Simulation summary

With LC-ωPBE, we obtain for a C dangling bond (backed by three C) near the interface of SiO2 on diamond(111) (0.7 Å into the diamond from interface 1, total charge 0, reaction: C• + H2 → C-H + H) (remark: one path at one site in one model; not checked against measurements) a forward barrier height of 0.67 eV, a reverse activation energy of 0.74 eV and an energy difference between final and initial states, E_f − Ei of -0.07 eV.
Calculations on a near-interface Si dangling bond with three N back-bonds at Si3N4 on both polar faces of GaN (5.1 Å into the amorphous Si3N4 from interface 2, the N face, (000-1), of GaN against Si3N4, total charge 0, reaction: Si• + NH3 → Si-NH2 + H) with r2SCAN meta-GGA (remark: one path at one site in one model; the bonds that change differ from those named; the released atom ends up bonded, not free; a carrier stays in the bands, so the reacting atoms have another charge; not checked against measurements) yield a forward barrier height of 0.73 eV, a reverse activation energy of 0.71 eV and an energy difference between final and initial states, E_f − Ei of 0.02 eV.
Calculations on a Si DB with three O nearest neighbours near the Si(110)/SiO2 interface (model #2) (3.5 Å into the amorphous SiO2 from interface 1, total charge 0, reaction: Si• + H2 → Si-H + H) with r2SCAN+rVV10 (remark: one path at one site in one model; the same calculation in HSE06 missed its lab check) yield a forward barrier height of 0.64 eV, a reverse activation energy of 0.21 eV and an energy difference between final and initial states, E_f − Ei of 0.43 eV.
Calculations on host Zn-O bond close to the interface of an amorphous HfO2 film on amorphous InGaZn4O7 (1.9 Å into the amorphous InGaZn4O7 from interface 2, total charge 0, reaction: Zn-O + H2 → Zn-H + H-O) with HSE06 hybrid DFT (remark: one path at one site in one model; may include a change elsewhere in the stack; not checked against measurements) yield a forward barrier height of 0.72 eV, a reverse activation energy of 0.21 eV and an energy difference between final and initial states, E_f − Ei of 0.51 eV.
Calculations on model 2 of the a-SiO2/a-InGaZnO4 interface with a nearby oxygen vacancy (1.8 Å into the amorphous SiO2 from interface 1, total charge 0, reaction: Si-Si + HCl → Si-Cl + H-Si) with HSE06 hybrid DFT (remark: one path at one site in one model; may include a change elsewhere in the stack; not checked against measurements) yield a forward barrier height of 0.42 eV, a reverse activation energy of 3.63 eV and an energy difference between final and initial states, E_f − Ei of -3.21 eV.
With RPBE, we obtain for a Si dangling bond (backed by three Si, a centre of the Pb family) near the interface of SiO2/Si0.75Ge0.25(110) strained to Si (0.9 Å into the Si0.75Ge0.25 from interface 1, total charge 0, reaction: Si• + HF → Si-F + H) (remark: one path at one site in one model; the released atom ends up bonded, not free; not checked against measurements) a forward barrier height of 0.91 eV, a reverse activation energy of 1.10 eV and an energy difference between final and initial states, E_f − Ei of -0.19 eV.
Calculations on an As dangling bond (back-bonded to two Ga) near the Al2O3/As-terminated GaAs(001) interface (0.7 Å into the GaAs from interface 1, the upper As-terminated (001) face of GaAs against Al2O3, total charge 0, reaction: among the atoms of As• + H2O, a step that breaks O-H and forms As-H and Al-O) with r2SCAN meta-GGA (remark: one path at one site in one model; a more direct path may be much lower; the reactants have a lower arrangement; not checked against measurements) yield a forward barrier height of 0.36 eV.
Calculations on oxygen vacancy near the Si4O5N2/Si(001) interface (0.8 Å into the amorphous Si4O5N2 from interface 1, total charge 0, reaction: among the atoms of Si-Si + H2, a step that breaks H-H and forms Si-H and Si-H) with RPBE (remark: one path at one site in one model; a more direct path may be much lower; not checked against measurements) yield a forward barrier height of 0.72 eV and a reverse activation energy of 2.57 eV.
With r2SCAN+rVV10, we obtain for O vacancy near the amorphous HfO2/amorphous Al2O3 interface (5.0 Å into the amorphous Al2O3 from interface 1, total charge 0, reaction: the O vacancy + H2 → 2 H on its cations) (remark: one path at one site in one model; may include a change elsewhere in the stack; not checked against measurements) a forward barrier height of 0.53 eV, a reverse activation energy of 3.63 eV and an energy difference between final and initial states, E_f − Ei of -3.11 eV.
Calculations on an interfacial Ge dangling bond (O₂Ge back-bonds) at the Ge(001)/GeO2 interface, structural model 2 (1.1 Å into the amorphous GeO2 from interface 1, total charge 0, reaction: Ge• + H2O → Ge-OH + H) with r2SCAN+rVV10 (remark: one path at one site in one model; the released atom ends up bonded, not free; an end point may not be fully relaxed; more than one step, with one saddle converged; the path dips below its start; not checked against measurements) yield a forward barrier height of 1.40 eV.
With r2SCAN meta-GGA, we obtain for an O vacancy near the interface of amorphous HfO2 on amorphous InGa3Zn2O8 (1.4 Å into the amorphous InGa3Zn2O8 from interface 1, total charge +2, reaction: H in the O vacancy + H on a nearby anion → the vacancy + H2) (remark: one path at one site in one model; not checked against measurements) a forward barrier height of 0.74 eV, a reverse activation energy of 0.73 eV and an energy difference between final and initial states, E_f − Ei of 0.01 eV.
Calculations on the oxygen vacancy near the interface of a HfO2/SiO2 bilayer on (001)-oriented Si0.75Ge0.25 strained to the lattice parameter of Si (2.6 Å into the amorphous SiO2 from interface 1, the upper (001) face of Si0.75Ge0.25 against SiO2, total charge +1, reaction: among the atoms of Si-H-Si, a step that breaks Si-H and forms O-H) with HSE06 hybrid DFT (remark: one path at one site in one model; a more direct path may be much lower; not checked against measurements) yield a forward barrier height of 2.52 eV and a reverse activation energy of 1.37 eV.
Calculations on O vacancy near the amorphous HfO2/amorphous In2O3 interface (2.0 Å into the amorphous HfO2 from interface 1, total charge +1, reaction: H in the O vacancy → the vacancy + H on a nearby anion) with HISS (remark: one path at one site in one model; not checked against measurements) yield a forward barrier height of 1.74 eV.
Calculations on O vacancy near the amorphous HfO2/amorphous SiO2 interface (0.6 Å into the amorphous HfO2 from interface 2, total charge +1, reaction: H in the O vacancy → the vacancy + H on a nearby anion) with HISS (remark: one path at one site in one model; an end point may not be fully relaxed; more than one step, with one saddle converged; the path dips below its start; not checked against measurements) yield a forward barrier height of 2.17 eV.
Calculations on a Si3≡Si• dangling bond near the Al2O3/Si(001) interface (0.5 Å into the Si from interface 2, the lower (001) face of Si against Al2O3, total charge 0, reaction: Si• + H2O → Si-OH + H) with HISS (remark: one path at one site in one model; the released atom ends up bonded, not free; an end point may not be fully relaxed; the path dips below its start; not checked against measurements) yield a forward barrier height of 1.01 eV.
With HISS, we obtain for O vacancy near the amorphous Al2O3/amorphous In3GaZn2O8 interface (0.4 Å into the amorphous Al2O3 from interface 2, total charge +1, reaction: H in the O vacancy → the vacancy + H on a nearby anion) (remark: one path at one site in one model; not checked against measurements) a forward barrier height of 1.78 eV.